Computed values

Calculations on RuNiAl$_2$ intermetallic (#31) with MACE-MPA-0 (machine-learned potential) (remark: doubtful: it relaxed to a cell whose proportions differ from the given one's by over 8%) yield a bulk modulus of 130 GPa.

Calculations on Hg5Se4Te (I-4m2) with Stillinger-Weber (force field) yield a bulk modulus of 49 GPa.

Calculations on NbC (niobium(IV) carbide) (#194) (on the lattice of NbN) with DFT-PBE yield a bulk modulus of 353 GPa. Measurements on unstrained NbC (NaCl type, Fm-3m) find a bulk modulus of 311 GPa.

With DFT-PBEsol, we obtain for KNbO3 (Pm-3m) a bulk modulus of 191 GPa. In experiments on KNbO3 (perovskite, Amm2), the bulk modulus is 138 GPa.

Calculations on Ca$_6$AuMg intermetallic (#12) with PET-OMAD-S (machine-learned potential) yield a bulk modulus of 22 GPa.

Calculations on SiGe (P63/mmc) with GFN1-xTB (tight binding) yield a bulk modulus of 104 GPa.

With DFT-PBEsol, we obtain for rock-salt lanthanum monosulphide (#225) a bulk modulus of 91 GPa. Experiment gives it a bulk modulus of 83 GPa (fcc).

Calculations on C1 Hf1 N1 V1 (#160) with MACE-MPA-0 (machine-learned potential) yield a bulk modulus of 245 GPa.

With MACE-MPA-0 (machine-learned potential), we obtain for LiAgBi2O6 (R32) a bulk modulus of 93 GPa.

With SevenNet-0 (machine-learned potential), we obtain for Mn$_2$Co$_3$Ni$_3$ intermetallic (#99) a bulk modulus of 106 GPa.

With PET-OMAD-S (machine-learned potential), we obtain for As1 Ga1 In1 Sb1 (#25) a bulk modulus of 50 GPa.

Calculations on Ga3B3N5As (Cm) with MACE-MPA-0 (machine-learned potential) yield a bulk modulus of 90 GPa.

With DFT-PBE, we obtain for K$_2$Te (dipotassium telluride) (#225) a bulk modulus of 13 GPa.

Calculations on Ba$_2$HfPbO$_6$ (barium hafnium lead oxide) (#123) with SevenNet-l3i5 (machine-learned potential) yield a bulk modulus of 126 GPa.

Calculations on In$_2$ScGaO$_6$ (indium scandium gallium oxide) (#187) (on the lattice of In2ScAlO6) with DFT-r2SCAN yield a bulk modulus of 203 GPa.

With SevenNet-0+D3(BJ) (machine-learned potential), we obtain for Ge2 Hf1 O8 Si1 (#12) a bulk modulus of 219 GPa.